Simulation summary

| Formula | System | Theory | Remark | Result |
|---|---|---|---|---|
| gas-phase reaction AlH2(hmds) → AlH + SiMe3(NHSiMe3) | hmds: bis(trimethylsilyl)amido | ωB97M-V//PBE0-D3(BJ) | not checked against measurements | one-step activation enthalpy at 298 K 297.5 kJ mol⁻¹; Gibbs free energy of activation at 298 K and 1 bar (one step) 296 kJ mol⁻¹; Gibbs free energy of activation at 500 K and 1 bar (one step) 295 kJ mol⁻¹; Gibbs free energy of activation at 700 K and 1 bar (one step) 295 kJ mol⁻¹ |
| gas-phase reaction Pd(Me-amd)2 + H2O → Pd(OH)(Me-amd) + HMe-amd | Me-amd: N,N'-dimethylacetamidinato | CCSD(T)//PBE0-D3(BJ) | not checked against measurements; the saddle lies below the separated products; the barrier from the reactants' complex may be much higher | enthalpy of activation at 298 K (one step, relative to separated reactants) 42.8 kJ mol⁻¹ |
| ligand-exchange pathway from WO2Cl2 + Zn(C2H5)2 to WO2(C2H5)Cl + Zn(C2H5)Cl in the gas phase | - | PW6B95-D3(BJ)//ωB97X-D3(BJ) | not checked against measurements | 298 K activation enthalpy for the singlet channel measured from the separated-reactant asymptote -8.7 kJ mol⁻¹ |
| gas-phase reaction AlHMe2 + NH3 → AlMe2(NH2) + H2 | - | ωB97M-V//PBE0-D3(BJ) | not checked against measurements; the barrier from the reactants' complex may be much higher | enthalpy of activation at 298 K (one step, relative to separated reactants) 3.6 kJ mol⁻¹; activation Gibbs energy ΔG‡ at 298 K and 1 bar for a single step, with separated reactants as the zero of energy 49 kJ mol⁻¹; activation Gibbs energy ΔG‡ at 500 K and 1 bar for a single step, with separated reactants as the zero of energy 80 kJ mol⁻¹; activation Gibbs energy ΔG‡ at 700 K and 1 bar for a single step, with separated reactants as the zero of energy 109 kJ mol⁻¹ |
| the gas-phase silylation InCl3 + SiH4 → In(SiH3)Cl2 + HCl | - | PBE0-D3(BJ)//ωB97X-D3(BJ) | not checked against measurements | 298 K activation enthalpy for the singlet channel measured from the separated-reactant asymptote 114.2 kJ mol⁻¹ |
| Pt(CH2CHCH2)2 + N2H4 → Pt(CH2CHCH2)(NH2NH) + CH3CHCH2 (gas-phase protonolysis) | - | PBE0-D3(BJ)//ωB97X-D3(BJ) | the same calculation in ωB97M-V missed its lab check on activation energies | 298 K activation enthalpy for the singlet channel measured from the separated-reactant asymptote 45.5 kJ mol⁻¹ |
| gas-phase reaction Hf(CH3)2Cp2 + C6H5OH → Hf(OC6H5)(CH3)Cp2 + CH4 | second reactant: a molecular model of a phenolic hydroxyl; surface modeled: an oxidised carbon mask, or a resist | r2SCAN-D4//ωB97X-D3(BJ) | not checked against measurements | 298 K activation enthalpy for the singlet channel measured from the separated-reactant asymptote 14.3 kJ mol⁻¹ |
| the gas-phase reaction Ru(chd)(CO)2 + Si(OH)(OSiH3)3 → RuH(OSi(OSiH3)3)(chd)(CO)2 | second reactant: a molecular model of a lone silanol; surface modeled: silica; chd: 1,3-cyclohexadiene | PW6B95-D3(BJ)//ωB97X-D3(BJ) | not checked against measurements; part of the path wasn't followed, so the barrier may be higher | 298 K activation enthalpy for the singlet channel measured from the separated-reactant asymptote 65.4 kJ mol⁻¹ |
| the gas-phase reaction TiCl3(NEtMe) → TiHCl3 + MeN=CHMe | - | ωB97M(2)//PBE0-D3(BJ) | not checked against measurements; the saddle lies below the separated products | one-step activation enthalpy at 298 K 208.6 kJ mol⁻¹ |
| gas-phase reaction BH3 → BH + H2 | - | CCSD(T)//ωB97M-V | the same calculation in ωB97M-V missed its lab check on main-group barriers | ΔH‡(298 K), single step 343.7 kJ mol⁻¹ |
| the gas-phase reaction SiI4 + H2O → SiI3(OH) + HI | - | CCSD(T)//PBE0-D3(BJ) | not checked against measurements; the barrier from the reactants' complex may be much higher | enthalpy of activation at 298 K (one step, relative to separated reactants) 82.7 kJ mol⁻¹ |
| gas-phase reaction MoH2Cp2 + SiH3OH → MoH(OSiH3)Cp2 + H2 | second reactant: a molecular model of a lone silanol, in its smallest model; surface modeled: silica | ωB97M-V//ωB97X-D3(BJ) | not checked against measurements | 298 K activation enthalpy for the singlet channel measured from the separated-reactant asymptote 179.7 kJ mol⁻¹ |
| gas-phase reaction MoH2Cp2 + Si(OH)(NH2)3 → MoH2(OSi(NH2)3)Cp + CpH | second reactant: a molecular model of a silanol on nitride; surface modeled: silicon nitride | PBE0-D3(BJ)//ωB97X-D3(BJ) | not checked against measurements | 298 K activation enthalpy for the singlet channel measured from the separated-reactant asymptote 147.8 kJ mol⁻¹ |
| the gas-phase reaction Ga(NEt2) → GaH + EtN=CHMe | - | CCSD(T)//PBE0-D3(BJ) | not checked against measurements; the saddle lies below the separated products | one-step activation enthalpy at 298 K 133.2 kJ mol⁻¹ |
| gas-phase reaction Mo(N(CH3)2)4 → MoH(N(CH3)2)3 + CH3NCH2 | - | ωB97M(2)//PBE0-D3(BJ) | the same calculation in ωB97M-V missed its lab check on main-group barriers; the saddle lies below the separated products; the products need a change of spin | ΔH‡(298 K), single step 115.4 kJ mol⁻¹ |
| gas-phase reaction TiCl4 + C6H5OH → Ti(OC6H5)Cl3 + HCl | second reactant: a molecular model of a phenolic hydroxyl; surface modeled: an oxidised carbon mask, or a resist | ωB97M-V//ωB97X-D3(BJ) | not checked against measurements | 298 K activation enthalpy for the singlet channel measured from the separated-reactant asymptote 32.5 kJ mol⁻¹ |
| silylation channel of the gas-phase MoO2I2 + SiH4 reaction leading to MoO2(SiH3)I + HI | - | ωB97M-V//ωB97X-D3(BJ) | not checked against measurements | 298 K activation enthalpy for the singlet channel measured from the separated-reactant asymptote 155.8 kJ mol⁻¹ |
| the gas-phase reaction CH3CH2SH + SiH(OSiH3)3 → H2 + Si(OSiH3)3(SCH2CH3) | second reactant: a molecular model of a hydride; surface modeled: silica | PW6B95-D3(BJ)//ωB97X-D3(BJ) | not checked against measurements | 298 K activation enthalpy for the singlet channel measured from the separated-reactant asymptote 175.0 kJ mol⁻¹ |
| gas-phase reaction MoOF4 + cyclo[NHSiH2NHSiH2] → Mo(cyclo[NSiH2NHSiH2])(OH)F4 | second reactant: a molecular model of a silazane ring of two Si; surface modeled: silicon nitride | PBE0-D3(BJ)//ωB97X-D3(BJ) | not checked against measurements; a structure keeps a stray imaginary mode | 298 K activation enthalpy for the singlet channel measured from the separated-reactant asymptote 125.2 kJ mol⁻¹ |
| ligand-exchange pathway from GeCl4 + Al(C2H5)3 to GeCl3CH2CH3 + Al(C2H5)2Cl in the gas phase | - | ωB97M-V//ωB97X-D3(BJ) | not checked against measurements | 298 K activation enthalpy for the singlet channel measured from the separated-reactant asymptote 41.7 kJ mol⁻¹ |
| gas-phase reaction BH2N(CH3)2 → BN(CH3)2 + H2 | - | PBE0-D3(BJ) | the same calculation in ωB97M-V missed its lab check on main-group barriers | ΔH‡(298 K), single step 373.2 kJ mol⁻¹; Eyring activation entropy at 298 K and 1 bar (single step) 11 J/(mol K) |
| the gas-phase reaction Pt(MeCp)Me3 + H2O → PtMe3(OH) + MeCpH | - | ωB97M-V//PBE0-D3(BJ) | not checked against measurements; the saddle lies below the separated products; the barrier from the reactants' complex may be much higher | enthalpy of activation at 298 K (one step, relative to separated reactants) 98.8 kJ mol⁻¹; activation Gibbs energy ΔG‡ at 298 K and 1 bar for a single step, with separated reactants as the zero of energy 147 kJ mol⁻¹; activation Gibbs energy ΔG‡ at 500 K and 1 bar for a single step, with separated reactants as the zero of energy 180 kJ mol⁻¹; activation Gibbs energy ΔG‡ at 700 K and 1 bar for a single step, with separated reactants as the zero of energy 213 kJ mol⁻¹ |
| gas-phase reaction Si(NHEt)(NMe2)3 → SiH(NMe2)3 + HN=CHMe | - | ωB97M(2)//PBE0-D3(BJ) | not checked against measurements | one-step activation enthalpy at 298 K 319.6 kJ mol⁻¹ |
| gas-phase reaction BH2Br → BH + HBr | - | ωB97M-V//PBE0-D3(BJ) | not checked against measurements; the saddle lies below the separated products | one-step activation enthalpy at 298 K 418.3 kJ mol⁻¹; Gibbs free energy of activation at 298 K and 1 bar (one step) 410 kJ mol⁻¹; Gibbs free energy of activation at 500 K and 1 bar (one step) 404 kJ mol⁻¹; Gibbs free energy of activation at 700 K and 1 bar (one step) 398 kJ mol⁻¹ |